{"compound": "Li2HgSiS3Se", "space_group": "Cm, monoclinic", "method": "evGW0@PBEsol", "calculated minimum direct band gap [eV]": 3.143}
{"compound": "RbTaSCl4", "space_group": "C2, monoclinic", "method": "GGA-PBEsol", "atomic volume [A^3/atom]": 28}
{"compound": "ScRhPdCd", "space_group": "F-43m", "system": "on the lattice of ScRhNiCd", "method": "HISS", "mean density of states in a window of roughly ±0.2 eV centred on E_F [states/eV per atom]": 0.409, "Fermi-surface average of v_F [10⁵ m/s]": 4.695}
{"compound": "AgBaF3", "space_group": "Pm-3m, cubic", "method": "r²SCAN", "atomic volume [A^3/atom]": 18}
{"compound": "TiSi", "space_group": "P63/mmc, hexagonal", "method": "HISS", "atomic volume [A^3/atom]": 14}
{"compound": "hexagonal CdSe", "method": "TPSSh", "calculated minimum direct band gap [eV]": 1.403, "experiment": "band gap 1.8 eV (0 K)"}
{"compound": "Mg5CdIr4Ag2", "space_group": "I4/mmm, tetragonal", "method": "HSE06", "E_form [eV per atom]": -0.3}
{"compound": "Al3B2P4Sb", "space_group": "R3m, rhombohedral", "method": "N12", "E_form [eV per atom]": 0.0}
{"compound": "TiSi5C6", "space_group": "P3m1, trigonal", "method": "HSE06", "calculated energy band gap [eV]": 1.7}
{"compound": "W", "space_group": "Pm-3n", "system": "+1.2% biaxial strain in the (110) plane", "method": "r²SCAN", "mean density of states in a window of roughly ±0.2 eV centred on E_F [states/eV per atom]": 0.293, "E_strained − E_unstrained [meV per atom]": 7.524, "mean biaxial stress (tension positive) [GPa]": 6.089}
{"compound": "Cs2PdCuCl6", "space_group": "I4/mmm, tetragonal", "method": "SevenNet-l3i5 (machine-learned potential)", "atomic volume [A^3/atom]": 29}
{"compound": "Ba2CuAuO4", "space_group": "P4/mmm, tetragonal", "method": "HSE06", "atomic volume [A^3/atom]": 17}
{"compound": "TiMo3S5Se3", "space_group": "P3m1, trigonal", "system": "on the lattice of TiSn3S5Se3", "method": "rVV10", "mean NN distance [Å]": 2.559, "⟨d⟩ from the Mo site to its 6 NNs [Å]": 2.565}
{"compound": "YAu5", "space_group": "P-62m, hexagonal", "method": "optB88-vdW", "atomic volume [A^3/atom]": 20}
{"compound": "HfAgGe", "space_group": "P-6m2", "method": "PBEsol+SOC", "E_form [eV per atom]": -0.3}
{"compound": "Cs2CaCd2S4", "space_group": "C2/m, monoclinic", "system": "+1.2% uniaxial strain along [100]", "method": "r2SCAN+SOC", "calculated energy band gap [eV]": 2.5}
{"compound": "Cs2LiIrBr6", "space_group": "P-3m1, trigonal", "method": "GGA-PBEsol", "elastic modulus C33 [GPa]": 22.64, "elastic modulus C44 [GPa]": 2.43, "ν_H": 0.287}
{"compound": "Nb2Si3C5", "space_group": "P3m1", "method": "SCAN", "remark": "doubtful: it includes the strain energy of another functional's geometry", "E_form [eV per atom]": 0.0}
{"compound": "Cs2CdSe2", "space_group": "Ibam", "method": "r²SCAN", "remark": "doubtful", "reciprocal of the direction-averaged inverse hole effective mass [mₑ]": 1.652}
{"compound": "KNa2Au3SbP", "space_group": "R3m, rhombohedral", "system": "+1.6% biaxial strain in the (0001) plane", "method": "r2SCAN+rVV10", "atomic volume [A^3/atom]": 25}
{"compound": "ordered CaS0.5Se0.5", "space_group": "R-3m, rhombohedral", "system": "-0.75% biaxial strain in the (0001) plane", "method": "HSE06", "calculated energy band gap [eV]": 3.1}
{"compound": "Mg2AlGeP", "space_group": "P21/m, monoclinic", "method": "HSE06", "calculated energy band gap [eV]": 0.0}
{"compound": "BaAu2Ga2", "space_group": "I4/mmm, tetragonal", "method": "HSE12", "remark": "without LO-TO splitting", "highest Γ-point phonon frequency [cm-1]": 163}
{"compound": "La2WN4", "space_group": "Fddd, orthorhombic", "method": "PET-MAD-S 1.6+D3(BJ) (machine-learned potential)", "lowest zone-centre optic mode frequency (negative when imaginary) [cm-1]": 56.96}
{"compound": "Cu2HgGeS2Te2", "space_group": "C2, monoclinic", "system": "+2% biaxial strain in the (010) plane, other dimensions held", "method": "GGA-PBEsol", "remark": "without LO-TO splitting", "highest Γ-point phonon frequency [cm-1]": 306}
{"compound": "CsAgCaTe2", "space_group": "I-4m2, tetragonal", "method": "mBEEF", "remark": "doubtful", "reciprocal of the direction-averaged inverse hole effective mass [mₑ]": 1.054}
{"compound": "AgNiP", "space_group": "I4/mmm, tetragonal", "method": "GGA-PBEsol", "lowest zone-centre optic mode frequency (negative when imaginary) [cm-1]": 64.83}
{"compound": "Ti4TaMo3Al2", "space_group": "P4mm, tetragonal", "method": "AM05", "mean density of states in a window of roughly ±0.2 eV centred on E_F [states/eV per atom]": 0.814}
{"compound": "Cu2Al2Se3S", "space_group": "Pm, monoclinic", "method": "GGA-PBEsol", "atomic volume [A^3/atom]": 24}
{"compound": "BaCa2Sr3F6", "space_group": "C2/m", "method": "r²SCAN", "E_form [eV per atom]": -3.0}
{"compound": "CdBi4Sb4Se", "space_group": "R3m, rhombohedral", "system": "on the lattice of CdIn4Sb4Se", "method": "GGA-PBEsol", "lowest zone-centre optic mode frequency (negative when imaginary) [cm-1]": -32.26}
{"compound": "Ca2YAuO6", "space_group": "Fm-3m, cubic", "method": "GGA-PBEsol", "calculated energy band gap [eV]": 2.1}